First-principles data

compound & space group & system & functional & absorption onset (α = 1 μm⁻¹) [eV] \\
\hline
K2ZnO2 & Ibam & gap: HSE06, wavelength: 589, thickness: 500 & r2SCAN with independent particles and HSE06's gap, where absorption reaches 1 per μm & 3.79 \\